At the level of a mean-field microkinetic model on r2SCAN+rVV10//rev-vdW-DF2 (worse than guessing on published processes), thermal ALD of Cu onto Cu(111) with alternating Cu(P(CH<sub>3</sub>)<sub>3</sub>)(acac) and CH<sub>3</sub>CH(CH<sub>3</sub>)OH pulses, precursor first (doses: 10 Pa for 2 s then 100 Pa for 10 s, with 5 s purges, acac: acetylacetonate) (remark: this model missed its lab check; the model has no sink for the precursor's carbon, so any that stays limits growth; no growth of Cu, with solid C favoured; that may be false, as this functional puts deposition too far uphill; a gap in growth may be false, as a full layer can jam in the model) shows a net Cu growth per cycle (400 °C) of 0.00 atoms/nm².